Calculations on monoclinic (P21/c) Hf0.5Zr0.5O2 with Sc on 12.5% of the cation sites and W on 6.25% of the cation sites (stress-free, one quasi-random Hf13Zr13Sc4W2O64 cell) with r²SCAN+rVV10 yield a density of 7.703 g/cm³ and an effective polar phonon frequency of 344 cm-1. With HSE06 ΔSCF on r²SCAN geometries, we obtain for a Zn atom (neighbours O at 1.96, 2.00, 2.02 and 2.02 Å; nearest metal Zn at 3.07 Å) in amorphous indium zinc oxide with an atomic In:Zn ratio of 1:5 (defect-free, quenched sample 6) (remark: not checked against measurements; a learned potential made the glass) a core-level Zn 2p binding-energy shift (relative to its element's mean in the defect-free film) of -0.08 eV.